First-principles data

At the r²SCAN level, strontium gold oxide (SrAuO2) (C2/m) shows a net moment of 0.00 μB/atom.
According to GGA-PBEsol, Pt2Si (I4/mmm) has a net moment of 0.00 μB/atom.
According to HSE, antifluorite rubidium oxide (Fm-3m) has a net moment of 0.00 μB/atom.
According to r²SCAN, La8Zn7C8Bi (Cm) has a net moment of 0.00 μB/atom.
According to r²SCAN, scandium aluminum nitride (ScAl3N4) (Cm) has a net moment of 0.00 μB/atom.
According to r²SCAN+rVV10, potassium platinum germanide (KPt4Ge2) (P4_2/mnm) has a net moment of 0.00 μB/atom.
At the B3LYP level, cadmium cyanamide (CdCN2) (R-3m) shows a net moment of 0.00 μB/atom.
At the B3LYP level, cadmium tin selenide (Cd15SnSe16) (Im-3m) shows a net moment of 0.00 μB/atom.
According to r²SCANh, Ag8Cd4SnSi3S16 (I-4m2) has a net moment of 0.00 μB/atom.
According to r²SCAN+rVV10, Si3C (P-4m2) has a net moment of 0.00 μB/atom.
According to HSE, Ta2Si2O7 (Cmc2_1) has a net moment of 0.00 μB/atom.
According to r²SCAN, the La-Pd-Cd compound LaPdCd2 (Cmcm) has a net moment of 0.00 μB/atom.
According to r²SCAN+U, bismuth gallium titanium fluoride (BiGa7Ti8F48) (P-1) (remark: the magnetic order is undecided) has a net moment of 0.12 μB/atom.
At the r²SCAN level, scandium indium tantalum oxide (Sc15InTa16O64) (C2) shows a net moment of 0.00 μB/atom.
According to r²SCAN, AcPtAl (Pnma) has a net moment of 0.00 μB/atom.
According to HSE, La2CaGeO6 (R-3) has a net moment of 0.00 μB/atom.